Simulation summary

crystal & space group & theory & result \\
\hline
monoclinic NaCo(HCO2)3 & C2 & r²SCAN+U & mean Bader charge (Na) 0.89 e; mean Bader charge (Co) 1.50 e; mean Bader charge (H) 0.04 e; mean Bader charge (C) 1.74 e; mean Bader charge (O) -1.29 e \\
CuP2TeO8 & P21/m & r²SCAN+U & mean Bader charge (Cu) 1.35 e; mean Bader charge (P) 3.88 e; mean Bader charge (Te) 2.59 e; mean Bader charge (O) -1.46 e \\
SrCaPdSi$_3$ & Fmmm & DFT (r2SCAN) & mean Bader charge (Sr) 1.37 e; mean Bader charge (Ca) 1.45 e; mean Bader charge (Pd) -1.18 e; mean Bader charge (Si) -0.55 e \\
YAg$_6$Al$_4$ & P$\bar{6}$m2 & DFT (r2SCAN) & mean Bader charge (Y) 1.69 e; mean Bader charge (Ag) -1.02 e; mean Bader charge (Al) 1.10 e \\
Ti3Pd2Al & Cmmm & DFT (r2SCAN) & mean Bader charge (Ti) 1.09 e; mean Bader charge (Pd) -1.74 e; mean Bader charge (Al) 0.21 e \\
YBi$_2$RuO$_8$ & Cmmm & DFT (r2SCAN) & mean Bader charge (Y) 2.29 e; mean Bader charge (Bi) 2.30 e; mean Bader charge (Ru) 2.12 e; mean Bader charge (O) -1.12 e \\
TiCoPtGa & F$\bar{4}$3m & DFT (r2SCAN) & mean Bader charge (Ti) 1.49 e; mean Bader charge (Co) -0.15 e; mean Bader charge (Pt) -1.69 e; mean Bader charge (Ga) 0.35 e \\
FrEuSiS4 & P212121 & r²SCAN+rVV10 & mean Bader charge (Fr) 0.85 e; mean Bader charge (Eu) 1.80 e; mean Bader charge (Si) 2.70 e; mean Bader charge (S) -1.34 e \\
Ni$_3$Pd$_3$Pt & R$\bar{3}$ & DFT (r2SCAN) & mean Bader charge (Ni) 0.29 e; mean Bader charge (Pd) -0.13 e; mean Bader charge (Pt) -0.47 e \\
ordered Y$_2$PSe$_{0.5}$S$_{0.5}$ & P2/m & DFT (r2SCAN) & mean Bader charge (Y) 1.80 e; mean Bader charge (P) -2.04 e; mean Bader charge (Se) -1.52 e; mean Bader charge (S) -1.58 e \\
ScTa$_3$Mn$_8$ & Cm & DFT (r2SCAN) & mean Bader charge (Sc) 1.49 e; mean Bader charge (Ta) 0.50 e; mean Bader charge (Mn) -0.38 e \\
C$_{18}$H$_{30}$Br$_2$N$_6$O$_8$ & P$\bar{1}$ & r²SCAN+rVV10 & mean Bader charge (C) 0.48 e; mean Bader charge (H) 0.30 e; mean Bader charge (O) -1.24 e; mean Bader charge (N) -1.04 e; mean Bader charge (Br) -0.74 e \\
HfNi$_{12}$Zn$_3$ & P4/mmm & DFT (r2SCAN) & mean Bader charge (Hf) 1.59 e; mean Bader charge (Ni) -0.21 e; mean Bader charge (Zn) 0.31 e \\
MnNpO4 & Cmmm & r²SCAN+U & mean Bader charge (Mn) 1.75 e; mean Bader charge (Np) 2.78 e; mean Bader charge (O) -1.13 e \\
La$_2$SiO$_4$(CN$_2$) & P$\bar{1}$ & DFT (r2SCAN) & mean Bader charge (La) 2.23 e; mean Bader charge (Si) 3.30 e; mean Bader charge (C) 1.73 e; mean Bader charge (O) -1.57 e; mean Bader charge (N) -1.60 e \\
Sr$_3$ZnIn$_3$ & C2/m & DFT (r2SCAN) & mean Bader charge (Sr) 1.32 e; mean Bader charge (Zn) -0.58 e; mean Bader charge (In) -1.13 e \\